formula; case; functional; remark; result
a-CaMgSi2O6; reaction Ca-O + NH3 → Ca-NH2 + H-O of one molecule with one Ca-O bond, typical Ca–O bond of 2.36 Å, with 6 O around the attacked Ca and 1 Si, 1 Mg and 1 Ca on the leaving O, at angles of 104° and 129° to the bond; transition-state theory on r²SCAN+rVV10; "not checked against measurements; a learned potential made the glass; other bonds change too; the search is unsure in glasses with a metal; includes the molecule's move from another atom, where it may react more easily; the attacked bond doesn't fully break; no tunnelling or back reaction"; "log10(k/s⁻¹) at 400 °C, with the molecule already next to the bond -4.6; log10(k/s⁻¹) at 900 °C, with the molecule already next to the bond 2.9"
β-Ga2O3 (C2/m) with P on 1.67% of the Ga sites (6.3×10²⁰ cm⁻³); periodic array of neutral dopants, site beside 4 O, at the undoped r2SCAN lattice, site symmetry m, no spin-orbit coupling; DFT (r2SCAN); not checked against measurements; Fermi energy measured from the bottom of the conduction band in the dopant-free host with as many added electrons and a uniform neutralizing background 1.216 eV
10-cation-layer free-standing (0001) slab of hexagonal wurtzite ZnO (P63mc); 2 each of F⁻ and H⁺ adsorbed on the positive and negative surfaces, respectively, per 2×2 cell of 36 Å²; r²SCAN+rVV10; "not checked against measurements; sensitive to the arrangement of H; the k-mesh can miss a band edge"; "electron affinity χ of the positively poled surface, referenced to the bulk conduction band minimum 5.96 eV; electron affinity of the P− face measured from the bulk EC 3.47 eV"
the reaction Ti(CH3CH(CH3)OH)(NH2)* → Ti(NH2)* + CH3CH(CH3)OH* on N/Ti-terminated TiN(100); -; r²SCAN+rVV10//rev-vdW-DF2; "the same calculation in rev-vdW-DF2 missed its lab check; only an estimate, as no saddle converged"; energy barrier for the surface reaction from the adsorbed initial state 0.53 eV